Simulation summary

At the RPBE level, B substituting for Si at the coincidence interface of C54 TiSi2(001) with Ta-terminated WC-type TaN(0001) (one solute atom per 1.38 nm², matched at 7:19 surface cells, rotated by 4.2°, TaN strained by -1.2% and -1.8%, with a the shortest axis and c the longest) (remark: the same calculation in r2SCAN missed its lab check; an idealized interface, with no sites tried inside the TaN; the conductor would break within itself first) shows a solute-induced change in the work of separation per solute atom in the Rice-Wang model, solute on the TaN side after fracture (negative = embrittling) of 0.29 eV.

At the DFT (PBEsol) level, interstitial C at the coincidence interface of tetragonal MoSi2(110) with TiN(001) (one solute atom per 1.06 nm², matched at 6:12 surface cells, rotated by 1.7°, TiN strained by 2.7% and -3.8%) (remark: the same calculation in r2SCAN missed its lab check; an idealized interface, with no sites tried inside the TiN) shows a solute-induced change in the work of separation per solute atom in the Rice-Wang model, solute on the MoSi$_2$ side after fracture (negative = embrittling) of -0.65 eV.

At the DFT (PBEsol) level, Mo(C) Σ3 (112)/[1$\bar{1}$0] symmetric tilt grain boundary, bcc Mo host with C at the boundary (one solute atom per 0.73 nm²) (remark: only its sign in r2SCAN was checked against measurements) shows a Rice-Wang strengthening energy per solute atom (positive = strengthening, negative = embrittling), solute left at its as-cleaved site of 0.13 eV.

At the DFT (r2SCAN) level, interstitial B at the Σ7 (321)[-111] symmetric tilt grain boundary in CsCl-type RuAl (one solute atom per 1.00 nm²) (remark: not checked against measurements; the host has moments that may be an artifact) shows a Rice-Wang embrittlement energy per solute atom, signed negative for embrittlers and positive for cohesion enhancers, solute at its lowest-energy site on either fracture surface of -0.21 eV, a segregation-induced change in ideal work of fracture per unit area, solute at its most stable site on either fracture surface of -0.03 J/m^2 and an E$_{seg}$^FS (interstitial in bulk RuAl → lowest-energy site on either fracture surface, negative = bound) of -1.69 eV.